DFT results

Mn7Rb4As6 (C2, monoclinic) / r2SCAN+rVV10 / atomic volume: 24.4 A^3/atom
WMnCl7 (P1, triclinic) / r2SCAN+rVV10 / spin polarisation of the current along its most favourable direction: 0.0 % / maximum altermagnetic spin splitting: 0.00 eV / mean altermagnetic spin-splitting energy ⟨ΔE⟩: 0.000 eV